a shorted capacitor of wurtzite Al0.67Sc0.33N (0001) between Ti-ended TiN(111) electrodes, 8 cation planes thick, ordered alloy with zigzag chains of the rarer cation, rock-salt TiN strained to fit the film, abrupt single-domain model, with 1/3 N removed and 1/3 O added for each outermost cation at its top interface, at the top electrode by r²SCAN+rVV10 (remark: this method missed its lab check; the electrode is strained by up to 5.6%; includes any change in the interface's bonding) => change in the electron barrier on polarization switching (pointing away from the electrode minus toward it) -0.37 eV, effective screening length -0.015 Å
CdTe (cadmium telluride) (space group #216), Na on Cd's site at the Cd core of the Frank partial of interstitial type, (111) stacking fault bounded by a 1/3⟨111⟩ partial running along ⟨110⟩, minimum-energy core found, linear defect density 1 per 18.5 Å by HSE06 on r²SCAN geometries (remark: not checked against measurements) => most stable charge state (at the core, Fermi level 65% of the way up the gap) 1 e, most stable charge state (in the bulk, Fermi level 65% of the way up the gap) -1 e
amorphous In2O3, In atom (with a share of the trapped electrons; neighbours O at 2.06, 2.24, 2.24 and 2.38 Å; nearest metal In at 3.19 Å; 3.72 Å from the defect) at interstitial H (charge -1; as a hydroxyl; nearest metals In at 2.6 Å, In at 2.7 Å, In at 2.7 Å, In at 2.8 Å and In at 2.9 Å) by r²SCAN ΔSCF (remark: not checked against measurements; a learned potential made the glass; it may ionize in a larger cell; metals trap two of the electrons, and in HSE06 such forms are almost never as stable as charge +1; includes a lasting rearrangement of the glass; without the cell's charged background, about 0.2 eV higher per unit of positive charge) => core-level In 3d binding-energy shift (relative to its element's mean in the defect-free film) -0.46 eV
(100)-oriented molybdenum with 7.6 × 10¹⁴ chlorine atoms/cm² added to its bare surface, recoil ejection of MoCl2 from the surface, kick along the outward normal to the group MoCl2 as a whole with ligands that it shared with its neighbours, which has 9 Mo-Mo and 2 Cl-Mo bonds to the surface and whose Mo lies 2.03 Å below the highest atom, 0.79 nm² cell at 0 K by r²SCAN molecular dynamics (remark: not checked against measurements) => outward kinetic energy left to the MoCl2 once it has escaped (estimated after a recoil of 12.73 eV) 4.45 eV
ZrSiO4 (space group I41/amd), F on O's site next to Y on Zr's site, charge +1, spin 1/2, about C1 symmetry, nucleus: Si with 4 O at 1.60 to 1.67 Å, 1.67 Å from the atom with the most spin by HSE06 (remark: the isotropic part lacks core polarization) => isotropic ²⁹Si hyperfine coupling a 22.0 MHz, axial ²⁹Si hyperfine coupling b (A∥ = a + 2b) -0.73 MHz
In-Ga-O in the amorphous phase (In:Ga at. ratio 1:5), In atom (bonded to 6 O at 2.08 to 2.34 Å), sample 8, generated by quenching, no defect introduced by r²SCAN with semicore states (remark: such values missed their lab check, which had only other elements; a learned potential made the glass) => quadrupole coupling C_Q of ¹¹⁵In 255 MHz
Al0.25Ga0.75As/GaAs(001) with the Al0.25Ga0.75As coherently strained to the substrate, Ga atom (bonded to 4 As at 2.44 to 2.49 Å; 2.5 Å from the defect's centre; 6.3 Å into the Al0.25Ga0.75As from the interface) at interstitial H (charge -1; 4.8 Å into the Al0.25Ga0.75As from the interface) in a stack by r²SCAN ΔSCF on HSE06 geometries (remark: atoms' shifts narrowly missed their lab check; one small model of the interface; the alloy is an ordered stand-in; includes this model's interface dipole) => core-level Ga 2p binding-energy shift (relative to the mean line inside the GaAs without the defect) -0.31 eV
bare Ge(111)-(2×2) surface with adatoms, reaction P(SiH3)3(g) → P(SiH3)2* + SiH3* (dissociative adsorption; P(SiH3)2 goes to the Ge adatom and SiH3 to the Ge rest atom) at an adatom and the nearest rest atom (bare Ge and bare Ge), 1.66 nm² surface cell by r²SCAN+rVV10 (remark: this method missed its lab check on barriers) => activation barrier (from the adsorbed state) 0.28 eV, transition-state energy (relative to the separated reactants) -0.40 eV, reverse barrier 1.10 eV, overall barrier (largest rise from any state to a later one) 0.28 eV
non-crystalline In–Ga–Zn oxide with [In]:[Ga]:[Zn] = 3:2:1, In atom (neighbours O at 2.08, 2.12, 2.13, 2.33 and 2.38 Å; H at 1.93 Å; nearest metal In at 3.12 Å; 1.93 Å from the defect) at an O vacancy holding one H (charge +1; as H on metal; the missing O was bonded to 3 In and 1 Ga; nearest metals In at 2.1 Å, In at 2.3 Å, In at 2.3 Å, Ga at 2.4 Å and Ga at 3.7 Å) by r2SCAN (remark: such values missed their lab check, which had only other elements; a learned potential made the glass) => quadrupole coupling C_Q of ¹¹⁵In 337 MHz, field-gradient asymmetry η 0.37
PdSi (palladium monosilicide) (space group #62), free-standing (010) nanofilm (thickness 0.69 nm), 4 atomic layers thick, [001] transport direction, T = 300 K by RPBE on rescaled r²SCAN geometries (remark: not checked against measurements) => ballistic conductance per width 3.35 G₀/nm, ballistic conductance per cross-sectional area 0.372 ×10¹⁵ S/m², ratio to the bulk's ballistic conductance per area 0.843, ratio to the bulk's conductivity (at the same constant relaxation time) 0.606
β-Si3N4(0001) with 6.0 OH/nm² and 6.0 NH/nm², band of the Si-O stretch of OH bonded to Si (4 modes per cell) at the reacting site before the step O-H* + Hf(NMe2)4 → O-Hf(NMe2)3* + HNMe2, cell area 1.5 nm² by PBEsol (remark: such values missed their lab check in r2SCAN+rVV10) => harmonic wavenumber (intensity-weighted mean) 913 cm-1
a 2-atom W cluster on Ru(0001), with a full layer of H in fcc hollows, lowest form found, including any reaction with the surface by RPBE (remark: the same calculation in r2SCAN+rVV10 missed its lab check; it reacts with the surface, and a lower structure may well be missing) => binding energy per atom against isolated adatoms (positive if bound) 0.74 eV
amorphous InGaZnO4 with 6.9 OH per nm², band of the Ga-O stretch of O bonded to Ga and Si (mixed with the antisymmetric Si-O stretch of O bonded to Ga and Si; the higher in wavenumber of 2 such; one mode per cell) at the reacting site after the step O-H* + O-SiMe2(NMe2)* → (O)2SiMe2* + HNMe2 (earlier: SiMe2(NMe2)2 binds at O-H and loses NMe2 as HNMe2), 1.2 nm² cell by PBEsol (remark: one small patch, and a learned potential made the glass; the product may have lower forms) => mean length of the stretching bonds 1.790 Å
Si2N2O (amorphous, surface groups per nm²: 1.7 NH2, 3.4 OH, 3.4 NH), etch step (*NH)(*O)SiF2 + HF(g) + H2O(g) → (*NH)SiF3 + *OH + H2O(g) (HF breaking the Si-O back bond, with H2O as the proton's relay; once the site has reacted with 1 HF), Si site (starting bonds F 1.58, F 1.60, O 1.62, N 1.68 Å) whose 1.62 Å bond is broken, cell area 1.18 nm² by r²SCAN+rVV10 (remark: not checked against measurements; one patch of a glass that a learned potential made; one site of one small amorphous model; the surface is metastable, as it has a lower form) => co-adsorption energy of both molecules before reaction (negative if bound) -1.71 eV, reaction energy (from the separated reactants to the separated products, at the best site found) -0.74 eV
rutile tin dioxide, Pd_Sn defect, N↑ − N↓ equivalent to 0 μB at q = 0 and 1 μB at q = -1 by HISS + one-dimensional multiphonon theory with HSE06 coupling (remark: the carrier changes its orbital on the way; from an extrapolated curve; such values missed their lab check badly, and real capture can be far faster) => direct multiphonon capture cross-section at 300 K (electron capture at charge 0) 1.3e-15 cm²
non-crystalline In–Ga–Zn oxide with [In]:[Ga]:[Zn] = 1:3:6, O atom (bonded to 2 In and 1 Zn at 1.95 to 2.13 Å), sample 7, generated by quenching, no defect introduced by LAK on r²SCAN geometries (remark: such values missed their lab check; a learned potential made the glass) => quadrupole coupling C_Q of ¹⁷O 2.22 MHz